Computed values

Formula  Case  Method  Result
TS1 of the acid hydrolysis, with H3O⁺ in aqueous solution, of the Si-N bond linking Si(OH)3 and N(CH3)SiH3 in a SiCN cluster model  3 further explicit waters, etchant at 1 mol/L, associative path; at this point: Si-O forms  ωB97M-V/SMD//B3LYP-D4  Si-N Wiberg bond order (bond to the leaving group) 0.50; intrinsic atomic orbital charge on the central Si 1.86 e; intrinsic atomic orbital charge on the leaving N -0.79 e; Si-O Wiberg bond order (forming bond) 0.21
fourth transition state in the aqueous cleavage of the Si-N bond of Si(NH2)3-N(SiH3)2 (a cluster model of silicon nitride) by HF with H3PO4  3 further explicit waters, etchant at 1 mol/L, its parts already together, associative path; at this point: Si-F breaks  ωB97M-V/SMD//B3LYP-D4  Si-N Wiberg bond order (bond to the leaving group) 0.75; intrinsic atomic orbital charge on the central Si 1.74 e; intrinsic atomic orbital charge on the leaving N -1.33 e
fourth intermediate in the aqueous cleavage of the Si-N bond of Si(NH2)2(OH)-NHSiH3 (a cluster model of silicon nitride) by water  4 further explicit waters, in pure water, associative path; at this point: adduct  ωB97M-V/SMD//B3LYP-D4  Si-N Wiberg bond order (bond to the leaving group) 0.37; intrinsic atomic orbital charge on the central Si 1.76 e; intrinsic atomic orbital charge on the leaving N -0.94 e
the first intermediate in the aqueous cleavage of the Si-N bond of SiF3-N(CH3)2 (a cluster model of SiCN) by water (helped by H3PO4)  3 further explicit waters, etchant at 1 mol/L, associative path; at this point: adduct  ωB97M-V/SMD//B3LYP-D4  Si-N Wiberg bond order (bond to the leaving group) 0.46; intrinsic atomic orbital charge on the central Si 2.01 e; intrinsic atomic orbital charge on the leaving N -0.49 e; Si-O Wiberg bond order (new bond) 0.65
aqueous species SiF3–NHSi(NH2)3  prior to attack on the bond marked by the dash  ωB97M-V/SMD//B3LYP-D4  Si-N Wiberg bond order (bond to the leaving group) 0.88; intrinsic atomic orbital charge on the central Si 2.07 e; intrinsic atomic orbital charge on the leaving N -1.23 e; HOMO energy -9.478 eV; LUMO energy (may be a diffuse state) 0.656 eV